* GaMn2C MAX phase (P63/mmc): DFT-r2SCAN minimum Mn–C interatomic distance 1.98 angstrom, minimum Mn–Ga interatomic distance 2.65 angstrom